DFT results

r2SCAN predicts that C54 TiSi$_{2}$ [#70] (+1.6% (100) biaxial strain, out-of-plane dimension fixed) has a λ$_{e}$-ph of 0.328 and an electronic mean free path ℓ at 300 K of 10.46 nm.